formula	symmetry	theory	largest atomic moment [μB]	magnetisation [T]	size of the spin polarisation at Fermi level [%]	lead of parallel spins over the best other order [meV per magnetic atom]
Y2TiAl3	R-3m	r2SCAN meta-GGA	0.69	0.00	0.00	-22